DFT results

WSi2 (space group I4/mmm, No. 139), silicon-site cobalt by RPBE (remark: not checked against measurements) => relative formation energy of Co (most stable site = 0) under extreme W-rich conditions, at which a native defect forms at no energy cost 0.00 eV, relative formation energy of Co (most stable site = 0) under extreme Si-rich conditions, at which a native defect forms at no energy cost 3.97 eV, defect formation energy relative to the lowest-energy Co site, with chemical potentials halfway between their extremes 0.32 eV
CuAl (space group C2/m, No. 12), aluminum-site cobalt, Al site, Wyckoff position 4i, nearest neighbor Cu at 2.43 Å, β = 125° by RPBE (remark: not checked against measurements) => relative formation energy of Co (most stable site = 0) under extreme Cu-rich conditions, at which a native defect forms at no energy cost 1.56 eV, relative formation energy of Co (most stable site = 0) under extreme Al-rich conditions, at which a native defect forms at no energy cost 2.36 eV, defect formation energy relative to the lowest-energy Co site, with chemical potentials halfway between their extremes 1.96 eV
CuAl2 (space group I4/mcm, No. 140), copper-site cobalt by r2SCAN (remark: not checked against measurements) => relative formation energy of Co (most stable site = 0) under extreme Cu-rich conditions, at which a native defect forms at no energy cost 0.00 eV, relative formation energy of Co (most stable site = 0) under extreme Al-rich conditions, at which a native defect forms at no energy cost 0.00 eV, defect formation energy relative to the lowest-energy Co site, with chemical potentials halfway between their extremes 0.00 eV
IrAl (space group Pm-3m), Co on Al's site by PBEsol (remark: not checked against measurements) => relative formation energy of Co (most stable site = 0) under extreme Ir-rich conditions, at which a native defect forms at no energy cost 0.54 eV, relative formation energy of Co (most stable site = 0) under extreme Al-rich conditions, at which a native defect forms at no energy cost 0.87 eV, defect formation energy relative to the lowest-energy Co site, with chemical potentials halfway between their extremes 0.71 eV
NbSi2 (space group P6222, No. 180), silicon-site cobalt by PBEsol (remark: not checked against measurements) => relative formation energy of Co (most stable site = 0) under extreme Nb-rich conditions, at which a native defect forms at no energy cost 0.00 eV, relative formation energy of Co (most stable site = 0) under extreme Si-rich conditions, at which a native defect forms at no energy cost 3.87 eV, defect formation energy relative to the lowest-energy Co site, with chemical potentials halfway between their extremes 0.60 eV
RhAl (space group Pm-3m, No. 221), rhodium-site cobalt by r2SCAN (remark: not checked against measurements; it's magnetic in only some functionals) => relative formation energy of Co (most stable site = 0) under extreme Rh-rich conditions, at which a native defect forms at no energy cost 1.05 eV, relative formation energy of Co (most stable site = 0) under extreme Al-rich conditions, at which a native defect forms at no energy cost 0.00 eV, defect formation energy relative to the lowest-energy Co site, with chemical potentials halfway between their extremes 0.00 eV
PtSi (space group Pnma, No. 62), platinum-site cobalt by RPBE (remark: not checked against measurements; the crystal distorts easily, so it may depend on the cell) => relative formation energy of Co (most stable site = 0) under extreme Pt-rich conditions, at which a native defect forms at no energy cost 0.00 eV, relative formation energy of Co (most stable site = 0) under extreme Si-rich conditions, at which a native defect forms at no energy cost 0.00 eV, defect formation energy relative to the lowest-energy Co site, with chemical potentials halfway between their extremes 0.00 eV
VSi2 (space group P6222, No. 180), vanadium-site cobalt by PBEsol (remark: not checked against measurements) => relative formation energy of Co (most stable site = 0) under extreme V-rich conditions, at which a native defect forms at no energy cost 1.09 eV, relative formation energy of Co (most stable site = 0) under extreme Si-rich conditions, at which a native defect forms at no energy cost 0.00 eV, defect formation energy relative to the lowest-energy Co site, with chemical potentials halfway between their extremes 0.00 eV